Simulation summary

compound; symmetry; method; result
AcNi2As2; I4/mmm, No. 139; r2SCAN meta-GGA; "ρ_calc 8.78 g/cm^3; E_coh 4.56 eV/atom; electronic DOS g(EF) 0.61 per eV per atom"
Lu2CoRuO6; P21/m; r2SCAN+U; "ρ_calc 9.01 g/cm^3; decomposition energy ΔEd (compound minus competing phases) 32 meV per atom"